DFT results

[r2SCAN] Ac2GeF8 in C2, monoclinic: distance between the nearest germanium and fluorine atoms = 1.93 Å, distance between the nearest actinium and fluorine atoms = 2.45 Å
[r2SCAN] Nb4W5 in I4/mmm, tetragonal: distance between the nearest niobium and tungsten atoms = 2.76 Å, shortest W–W distance = 2.78 Å
[r2SCAN] Pd3In2P in Cmcm: distance between the nearest palladium and phosphorus atoms = 2.39 Å, distance between the nearest palladium and indium atoms = 2.78 Å
[r2SCAN+rVV10] FrBaPS4 in Pnma, orthorhombic: distance between the nearest phosphorus and sulfur atoms = 2.04 Å, distance between the nearest barium and sulfur atoms = 3.16 Å, distance between the nearest francium and sulfur atoms = 3.54 Å
[r2SCAN] Ge3Ir2Te3 in R-3, rhombohedral: distance between the nearest germanium and iridium atoms = 2.42 Å, distance between the nearest iridium and tellurium atoms = 2.64 Å
[r2SCAN+rVV10] C23H27BrO4 in P1, triclinic: distance between the nearest carbon and hydrogen atoms = 1.08 Å, distance between the nearest carbon and oxygen atoms = 1.21 Å, shortest C–C distance = 1.34 Å, distance between the nearest carbon and bromine atoms = 1.90 Å
[r2SCAN] K2Zn3SnP4 in Cm, monoclinic: distance between the nearest zinc and phosphorus atoms = 2.30 Å, distance between the nearest tin and phosphorus atoms = 2.51 Å, distance between the nearest potassium and phosphorus atoms = 3.24 Å
[r2SCAN] Ca4ScPd5 in P4/mmm, tetragonal: distance between the nearest scandium and palladium atoms = 2.83 Å, distance between the nearest calcium and palladium atoms = 3.01 Å
[r2SCAN] Ba12Rh2Ag5 in C2/m, monoclinic: distance between the nearest barium and rhodium atoms = 2.99 Å, distance between the nearest barium and silver atoms = 3.26 Å
[r2SCAN] Sr2Pt3Sn in R-3m, rhombohedral: distance between the nearest platinum and tin atoms = 2.77 Å, distance between the nearest strontium and platinum atoms = 3.24 Å
[r2SCAN] Cu4Zn2Ge in Cmmm, orthorhombic: shortest Cu–Cu distance = 2.50 Å, distance between the nearest copper and germanium atoms = 2.51 Å, distance between the nearest copper and zinc atoms = 2.52 Å
[r2SCAN] Ag4SF3 in P2/c: distance between the nearest silver and fluorine atoms = 2.37 Å, distance between the nearest silver and sulfur atoms = 2.50 Å